{"formula": "adsorbate-free Ir(111)", "case": "surface Ir atom (bonded to H and 9 Ir; level with the adsorbate-free surface's top heavy atom; one of 3 alike) beside reacted B2H6 (split into B2H3 (on Ir) and 3 × H (on Ir)), coverage 0.98 per nm²", "xc": "PBEsol ΔSCF on r²SCAN+rVV10 geometries", "remark": "its lab check passed, but had no case like this; other products may be lower", "Ir 4f7/2 binding energy (referenced to the Fermi level, calibrated to one measured line) [eV]": 60.33, "ΔBE(Ir 4f7/2) vs. the substrate peak [eV]": -0.48}